Relaxed structures from a DFT study of HCl adsorbed on Si-terminated NiSi2(111) precovered with 15.6 Ni per nm²

They can include metastable forms and reference structures, such as a clean host or a free molecule. Learned potentials proposed many of the starting structures, and made any amorphous part.

A slab (ClHNi54Si72), relaxed in rev-vdW-DF2 with the first 54 atoms held:
128
Lattice="11.5344 0 0 -5.7672 9.9891 0 0 0 27.5" pbc="T T F"
Si 0 2.22 6
Si 3.845 2.22 6
Si 7.69 2.22 6
Si -1.922 5.55 6
Si 1.922 5.55 6
Si 5.767 5.55 6
Si -3.845 8.879 6
Si 0 8.879 6
Si 3.845 8.879 6
Ni 1.922 1.11 6.785
Ni 5.767 1.11 6.785
Ni 9.612 1.11 6.785
Ni 0 4.44 6.785
Ni 3.845 4.44 6.785
Ni 7.69 4.44 6.785
Ni -1.922 7.769 6.785
Ni 1.922 7.769 6.785
Ni 5.767 7.769 6.785
Si 0 0 7.57
Si 3.845 0 7.57
Si 7.69 0 7.57
Si -1.922 3.33 7.57
Si 1.922 3.33 7.57
Si 5.767 3.33 7.57
Si -3.845 6.659 7.57
Si 0 6.659 7.57
Si 3.845 6.659 7.57
Si 1.922 1.11 9.139
Si 5.767 1.11 9.139
Si 9.612 1.11 9.139
Si 0 4.44 9.139
Si 3.845 4.44 9.139
Si 7.69 4.44 9.139
Si -1.922 7.769 9.139
Si 1.922 7.769 9.139
Si 5.767 7.769 9.139
Ni 0 0 9.924
Ni 3.845 0 9.924
Ni 7.69 0 9.924
Ni -1.922 3.33 9.924
Ni 1.922 3.33 9.924
Ni 5.767 3.33 9.924
Ni -3.845 6.659 9.924
Ni 0 6.659 9.924
Ni 3.845 6.659 9.924
Si 0 2.22 10.709
Si 3.845 2.22 10.709
Si 7.69 2.22 10.709
Si -1.922 5.55 10.709
Si 1.922 5.55 10.709
Si 5.767 5.55 10.709
Si -3.845 8.879 10.709
Si 0 8.879 10.709
Si 3.845 8.879 10.709
Si -1.911 3.324 12.287
Si 1.935 3.323 12.286
Si 5.78 3.323 12.286
Si -3.833 6.652 12.285
Si 0.01 6.651 12.291
Si 3.859 6.651 12.291
Si -5.755 9.981 12.288
Si -1.91 9.981 12.288
Si 1.935 9.984 12.289
Ni 0.014 2.214 13.035
Ni 3.854 2.214 13.035
Ni 7.702 2.217 13.042
Ni -1.919 5.541 13.043
Ni 1.935 5.539 13.038
Ni 5.788 5.541 13.043
Ni -3.832 8.87 13.037
Ni 0.014 8.873 13.038
Ni 3.855 8.873 13.037
Si 1.933 1.099 13.922
Si 5.775 1.106 13.921
Si 9.626 1.106 13.921
Si 0.005 4.435 13.923
Si 3.861 4.434 13.923
Si -1.909 7.765 13.925
Si 1.934 7.758 13.927
Si 5.776 7.765 13.925
Si 7.701 4.429 13.966
Si 0.025 2.218 15.386
Si 3.846 2.217 15.386
Si 7.703 2.19 15.391
Si 1.936 5.531 15.392
Si -1.922 5.551 15.393
Si 5.791 5.551 15.393
Si -3.83 8.86 15.392
Si 0.026 8.875 15.394
Si 3.844 8.875 15.394
Ni 1.939 1.085 16.162
Ni 5.769 1.104 16.16
Ni 9.645 1.103 16.16
Ni 0.004 4.436 16.162
Ni 3.876 4.434 16.162
Ni 7.706 4.402 16.232
Ni 1.939 7.742 16.169
Ni -1.892 7.77 16.165
Ni 5.773 7.771 16.165
Ni 0.026 2.215 17.605
Ni 3.843 2.214 17.605
Ni 7.701 2.195 17.61
Ni 1.934 5.528 17.613
Ni -1.924 5.552 17.608
Ni 5.793 5.553 17.608
Ni -3.833 8.859 17.614
Ni 0.026 8.878 17.618
Ni 3.843 8.876 17.617
Si -1.915 3.327 18.09
Si 5.784 3.327 18.092
Si -5.755 9.98 18.144
Si -1.91 9.979 18.145
Si 1.935 3.32 18.217
Si -3.832 6.649 18.229
Si 0.012 6.649 18.152
Si 3.857 6.648 18.155
Si 1.935 9.981 18.261
Ni 1.933 1.094 18.734
Ni 5.769 1.115 18.72
Ni 9.633 1.115 18.72
Ni -0.002 4.43 18.724
Ni 3.869 4.43 18.723
Ni 1.933 7.749 18.738
Ni -1.904 7.765 18.731
Ni 5.771 7.765 18.731
Ni 7.701 4.431 18.828
H 7.682 2.709 21.042
Cl 7.705 4.005 21.183

A slab (ClHNi54Si72), relaxed in rev-vdW-DF2 with the first 54 atoms held:
128
Lattice="11.5344 0 0 -5.7672 9.9891 0 0 0 27.5" pbc="T T F"
Si 0 2.22 6
Si 3.845 2.22 6
Si 7.69 2.22 6
Si -1.922 5.55 6
Si 1.922 5.55 6
Si 5.767 5.55 6
Si -3.845 8.879 6
Si 0 8.879 6
Si 3.845 8.879 6
Ni 1.922 1.11 6.785
Ni 5.767 1.11 6.785
Ni 9.612 1.11 6.785
Ni 0 4.44 6.785
Ni 3.845 4.44 6.785
Ni 7.69 4.44 6.785
Ni -1.922 7.769 6.785
Ni 1.922 7.769 6.785
Ni 5.767 7.769 6.785
Si 0 0 7.57
Si 3.845 0 7.57
Si 7.69 0 7.57
Si -1.922 3.33 7.57
Si 1.922 3.33 7.57
Si 5.767 3.33 7.57
Si -3.845 6.659 7.57
Si 0 6.659 7.57
Si 3.845 6.659 7.57
Si 1.922 1.11 9.139
Si 5.767 1.11 9.139
Si 9.612 1.11 9.139
Si 0 4.44 9.139
Si 3.845 4.44 9.139
Si 7.69 4.44 9.139
Si -1.922 7.769 9.139
Si 1.922 7.769 9.139
Si 5.767 7.769 9.139
Ni 0 0 9.924
Ni 3.845 0 9.924
Ni 7.69 0 9.924
Ni -1.922 3.33 9.924
Ni 1.922 3.33 9.924
Ni 5.767 3.33 9.924
Ni -3.845 6.659 9.924
Ni 0 6.659 9.924
Ni 3.845 6.659 9.924
Si 0 2.22 10.709
Si 3.845 2.22 10.709
Si 7.69 2.22 10.709
Si -1.922 5.55 10.709
Si 1.922 5.55 10.709
Si 5.767 5.55 10.709
Si -3.845 8.879 10.709
Si 0 8.879 10.709
Si 3.845 8.879 10.709
Si -1.91 3.323 12.285
Si 1.933 3.323 12.287
Si 5.78 3.323 12.288
Si -3.831 6.651 12.291
Si 0.012 6.651 12.286
Si 3.856 6.651 12.289
Si -5.755 9.984 12.291
Si -1.91 9.982 12.286
Si 1.935 9.982 12.288
Ni 0.009 2.221 13.043
Ni 3.856 2.21 13.035
Ni 7.704 2.214 13.037
Ni -1.905 5.536 13.043
Ni 1.93 5.54 13.042
Ni 5.777 5.544 13.038
Ni -3.83 8.874 13.038
Ni 0.01 8.874 13.035
Ni 3.857 8.87 13.038
Si 1.929 1.107 13.923
Si 5.781 1.106 13.922
Si 9.623 1.1 13.925
Si 3.855 4.429 13.921
Si 7.698 4.434 13.925
Si -1.91 7.758 13.923
Si 1.93 7.764 13.921
Si 5.782 7.765 13.927
Si 0.015 4.436 13.966
Si -0.001 2.219 15.393
Si 3.858 2.2 15.386
Si 7.713 2.216 15.391
Si -1.913 5.529 15.392
Si 1.955 5.553 15.391
Si 5.771 5.552 15.394
Si -3.822 8.877 15.392
Si 0.003 8.88 15.386
Si 3.861 8.858 15.394
Ni 1.927 1.108 16.162
Ni 5.796 1.108 16.161
Ni 9.626 1.084 16.165
Ni 0.04 4.444 16.232
Ni 3.867 4.414 16.16
Ni 7.69 4.433 16.165
Ni -1.902 7.746 16.162
Ni 1.928 7.771 16.16
Ni 5.798 7.768 16.169
Ni -0.003 2.219 17.608
Ni 3.861 2.2 17.605
Ni 7.712 2.219 17.613
Ni -1.914 5.526 17.608
Ni 1.95 5.552 17.61
Ni 5.768 5.553 17.617
Ni -3.821 8.879 17.613
Ni 0.004 8.884 17.605
Ni 3.858 8.857 17.618
Si 1.928 3.325 18.092
Si 5.781 3.324 18.143
Si 0.01 6.646 18.09
Si 1.936 9.983 18.147
Si -1.908 3.323 18.224
Si -3.83 6.654 18.158
Si -5.752 9.984 18.151
Si -1.908 9.983 18.216
Si 3.858 6.652 18.26
Ni 1.929 1.116 18.724
Ni 5.786 1.109 18.734
Ni 9.624 1.096 18.73
Ni 3.85 4.419 18.72
Ni 7.694 4.438 18.731
Ni -1.902 7.753 18.723
Ni 1.918 7.765 18.721
Ni 5.789 7.77 18.738
Ni 0.011 4.434 18.827
H 1.49 5.296 21.045
Cl 0.372 4.638 21.181
